formula, symmetry, system, functional, remark, result
K₃(SeO₄)F, "I4/mcm, no. 140", "substitutional strontium impurity at the potassium site (Sr_K), Wyck. 8h, x/a = 0.19, y/b = 0.69, z/c = 0", HSE06, further charges may be stable, E(1+/1−) - E_VBM 5.17 eV; E_CBM - E(1+/1−) 1.04 eV
RbNaS, "P4/nmm, no. 129", substitutional fluorine impurity at the sulfur site (F_S), r2SCAN+rVV10 with HSE06 band edges, -, E(1+/0) - E_VBM 2.72 eV; E_CBM - E(1+/0) 0.74 eV
rh-In₂O₃, -, vacant oxygen site (Va_O), HSE06, further charges may be stable, E(2+/1+) - E_VBM 2.54 eV; E_CBM - E(2+/1+) 0.20 eV; E(1+/0) - E_VBM 2.58 eV; E_CBM - E(1+/0) 0.16 eV
TbPtSb, "F-43m, no. 216", substitutional germanium impurity at the antimony site (Ge_Sb), r2SCAN with HSE06 band edges, 4f levels left out, E(0/1−) - E_VBM 0.01 eV; E_CBM - E(0/1−) 0.80 eV
baddeleyite-type HfO₂, -, carbon-tungsten pair (C_O–W_Hf), HSE06, C_O–W_Hf can rearrange into a lower defect, E(2−/3−) - E_VBM 5.56 eV; E_CBM - E(2−/3−) 0.13 eV
Ba₂TiSnO₆, "Fm-3m, no. 225", substitutional iron impurity at the tin site (Fe_Sn), HSE06, further charges may be stable, E(0/1−) - E_VBM 0.75 eV; E_CBM - E(0/1−) 3.73 eV; E(1−/2−) - E_VBM 2.67 eV; E_CBM - E(1−/2−) 1.81 eV
Ni₂Sc₂O₇, "Fd-3m, no. 227", vacant nickel site (Va_Ni), r2SCAN with HSE06 band edges, -, E(1+/0) - E_VBM 1.01 eV; E_CBM - E(1+/0) 1.00 eV; E(0/1−) - E_VBM 1.34 eV; E_CBM - E(0/1−) 0.66 eV
CdI2-type NiO₂, -, vacant oxygen site (Va_O), r2SCAN+rVV10 with HSE06 band edges, -, E(1+/0) - E_VBM 0.93 eV; E_CBM - E(1+/0) 1.55 eV; E(0/1−) - E_VBM 1.79 eV; E_CBM - E(0/1−) 0.69 eV
ordered GaSb₀.₇₅As₀.₂₅, "I-42m, no. 121", substitutional silicon impurity at the gallium site (Si_Ga), r2SCAN+rVV10 with HSE06 band edges, -, E(1+/0) - E_VBM 0.87 eV; E_CBM - E(1+/0) 0.00 eV
NaLuS2, R-3m, Cl on S's site, HSE06, further charges may be stable, E(1+/0) - E_VBM 3.23 eV; E_CBM - E(1+/0) 0.05 eV
Ca3AsN, Pnma, interstitial N, r2SCAN with HSE06 band edges, further charges may be stable, E(1+/1−) - E_VBM 0.29 eV; E_CBM - E(1+/1−) 1.41 eV
Sc2S3, P-1, "Mg on Sc's site, site 2i at 0.33 0.75 0.75", HSE06, -, E(0/1−) - E_VBM 0.02 eV; E_CBM - E(0/1−) 2.21 eV
fergusonite TbTaO₄, -, tantalum interstitial (Taᵢ), DD-RSH-CAM, further charges may be stable; 4f levels left out, E(5+/4+) - E_VBM 3.56 eV; E_CBM - E(5+/4+) 3.41 eV; E(4+/3+) - E_VBM 3.82 eV; E_CBM - E(4+/3+) 3.15 eV; E(3+/1+) - E_VBM 4.45 eV; E_CBM - E(3+/1+) 2.52 eV
SrAl₂S₄, "Fddd, no. 70", "substitutional nitrogen impurity at the sulfur site (N_S), Wyck. 32h, x/a = 0.01, y/b = 0.35, z/c = 0.5", r2SCAN with HSE06 band edges, -, E(0/1−) - E_VBM 1.46 eV; E_CBM - E(0/1−) 3.35 eV
AgZnInSe3, Cm, "N on Se's site, site 2a at 0.18 0 0.94", r2SCAN+rVV10 with HSE06 band edges, -, E(0/1−) - E_VBM 0.11 eV; E_CBM - E(0/1−) 0.84 eV
Mg3WN4, Pmn21, "O on N's site, site 2a at 0 0.14 0.6", HSE06, -, E(1+/0) - E_VBM 3.74 eV; E_CBM - E(1+/0) 1.09 eV; E(0/1−) - E_VBM 3.80 eV; E_CBM - E(0/1−) 1.03 eV
wurtzite AlSb, "P6₃mc, no. 186", substitutional magnesium impurity at the aluminum site (Mg_Al), r2SCAN+rVV10 with HSE06 band edges, -, E(0/1−) - E_VBM 0.05 eV; E_CBM - E(0/1−) 1.59 eV
BaTe₂, "I4/mcm, no. 140", substitutional antimony impurity at the tellurium site (Sb_Te), r2SCAN+rVV10 with HSE06 band edges, -, E(0/1−) - E_VBM 0.21 eV; E_CBM - E(0/1−) 0.91 eV
Na₂Se₃, "Pnma, no. 62", "substitutional antimony impurity at the selenium site (Sb_Se), multiplicity 4, Wyckoff letter c, fractional position 0.38, 0.25, 0.2", r2SCAN with HSE06 band edges, -, E(1+/0) - E_VBM 0.36 eV; E_CBM - E(1+/0) 1.03 eV; E(0/1−) - E_VBM 1.21 eV; E_CBM - E(0/1−) 0.18 eV
SrY₂O₄, "Cmcm, no. 63", yttrium on the strontium site (Y_Sr), DD-RSH-CAM, -, E(1+/0) - E_VBM 6.14 eV; E_CBM - E(1+/0) 0.03 eV
Cu₂CdSiTeSe₃, "Cm, no. 8", substitutional terbium impurity at the cadmium site (Tb_Cd), HSE06, 4f levels left out, E(1+/0) - E_VBM 1.36 eV; E_CBM - E(1+/0) 0.01 eV
HgBeSe2, I-42d, Li on Be's site, r2SCAN with HSE06 band edges, further charges may be stable, E(1+/1−) - E_VBM 0.08 eV; E_CBM - E(1+/1−) 1.78 eV
SrWO₄, "P4/nbm, no. 125", interstitial hydrogen (Hᵢ), DD-RSH-CAM, -, E(1+/0) - E_VBM 5.13 eV; E_CBM - E(1+/0) 2.00 eV; E(0/1−) - E_VBM 5.73 eV; E_CBM - E(0/1−) 1.40 eV
Al₂TeSe₂, "I4₁md, no. 109", substitutional nitrogen impurity at the selenium site (N_Se), r2SCAN+rVV10 with HSE06 band edges, further charges may be stable, E(0/1−) - E_VBM 0.69 eV; E_CBM - E(0/1−) 2.60 eV
4H-SiC, -, chlorine-hydrogen pair (Cl_C–Hᵢ), r2SCAN, -, E(2+/1+) - E_VBM 1.78 eV; E(1+/0) - E_VBM 2.15 eV; E(0/1−) - E_VBM 2.52 eV
Cd₂B₂O₅, "P-1, no. 2", "vacant boron site (Va_B), 2i Wyckoff site with reduced coordinates (0.32, 0.87, 0.18)", HSE06, further charges may be stable, E(2+/1+) - E_VBM 0.81 eV; E_CBM - E(2+/1+) 3.54 eV; E(1+/0) - E_VBM 1.08 eV; E_CBM - E(1+/0) 3.27 eV; E(0/1−) - E_VBM 2.48 eV; E_CBM - E(0/1−) 1.88 eV
KCu4AsS4, P21, Ba on K's site, HSE06, -, E(1+/1−) - E_VBM 1.73 eV; E_CBM - E(1+/1−) 0.52 eV
NaSi, "C2/c, no. 15", "substitutional antimony impurity at the silicon site (Sb_Si), at (0.06, 0.2, 0.69), Wyckoff 8f", HSE06, further charges may be stable, E(1+/1−) - E_VBM 1.19 eV; E_CBM - E(1+/1−) 0.48 eV
beta-Ga2O3, C2/m, C on O's site next to Zr on Ga's site, HSE06, C_O–Zr_Ga(+5) has rearranged away from the named sites; C_O–Zr_Ga(+5) may not be converged; C_O–Zr_Ga(+4) has rearranged away from the named sites; C_O–Zr_Ga(+4) may not be converged, E(5+/4+) - E_VBM 1.77 eV; E_CBM - E(5+/4+) 2.41 eV
LaCuS₂, "P2₁/c, no. 14", substitutional cobalt impurity at the copper site (Co_Cu), HSE06, -, E(1+/0) - E_VBM 0.94 eV; E_CBM - E(1+/0) 1.25 eV
ZnGaAlO₄, "Imma, no. 74", "substitutional fluorine impurity at the oxygen site (F_O), Wyck. 8h, x/a = 0, y/b = 0.03, z/c = 0.24", HSE06, -, E(1+/0) - E_VBM 5.05 eV; E_CBM - E(1+/0) 0.05 eV
LiPrO2, P21/c, Pr on Li's site, r2SCAN with HSE06 band edges, further charges may be stable; 4f levels left out, E(2+/1+) - E_VBM 4.02 eV; E_CBM - E(2+/1+) 0.94 eV; E(1+/0) - E_VBM 4.31 eV; E_CBM - E(1+/0) 0.64 eV; E(0/1−) - E_VBM 4.55 eV; E_CBM - E(0/1−) 0.41 eV